r2SCAN+rVV10 shifted to the HSE06 gap run on rhombohedral Fr2HCl (space group R-3m) finished: absorption threshold for vertical transitions at α = 1 μm⁻¹ = 4.03 eV, calculated absorption edge offset above Eg = 0.31 eV, absorption threshold for vertical transitions at α = 10 μm⁻¹ = 4.45 eV, α at 589 nm (direct transitions only) = 0.00 per μm, limiting efficiency of a 0.5-micrometre-thick solar cell based on the direct absorption spectrum = 0.0 %
r2SCAN meta-GGA run on trigonal CdRhTeO6 (space group P-31c) finished: net magnetic moment μ = 0.11 Bohr magnetons per atom
r2SCAN meta-GGA run on orthorhombic NaLaGa4S8 (space group Fddd) finished: average Na Bader charge = 0.89 e, average La Bader charge = 2.00 e, average Ga Bader charge = 1.32 e, average S Bader charge = -1.02 e
r2SCAN meta-GGA run on monoclinic Zr2Cu (space group C2/m) finished: elastic modulus c46 = 9.1 GPa
r2SCAN+U run on cubic MnNbF6 (space group Fm-3m) finished: E above hull = 7 meV atom⁻¹, theoretical density = 3.17 g/cm^3
HSE06 hybrid DFT run on monoclinic Cs2Ni2PuS4 (space group C2/m) finished: calculated band gap Eg = 0.00 eV
r2SCAN meta-GGA run on monoclinic Na6Cd7S10 (space group Cm) finished: formation energy per atom = -1.00 eV atom⁻¹
r2SCAN meta-GGA run on monoclinic KSc(SeO4)2 (space group C2/m) finished: average Bader volume of K = 20.7 Å^3, average Bader volume of Sc = 8.4 Å^3, average Bader volume of Se = 8.4 Å^3, average Bader volume of O = 17.3 Å^3
r2SCAN+rVV10 run on orthorhombic NH3BH3 finished: a-axis electron effective mass = 0.58 m_0, effective electron mass in the b direction = 1.1 m_0, effective mass of electrons along the crystallographic c axis = 1.3 m_0
r2SCAN+rVV10 run on Ba3Sr3Sb4As2 (space group P-62m) finished: E above hull = 40 meV atom⁻¹, cohesive energy (E_coh) = 3.69 eV atom⁻¹, theoretical density = 4.81 g/cm^3, formation enthalpy with spin-orbit coupling = -1.204 eV atom⁻¹
r2SCAN+U run on orthorhombic NiVO4 (space group Imma) finished: calculated minimum direct band gap = 0.69 eV
r2SCAN meta-GGA run on tetragonal Ti4RuRh3 (space group P4/mmm) finished: absorption cross section per unit volume of a small sphere in water from 400 to 700 nm = 9.0 μm²/μm³, absorption cross section per unit volume of a small sphere in water from 700 to 1350 nm = 6.9 μm²/μm³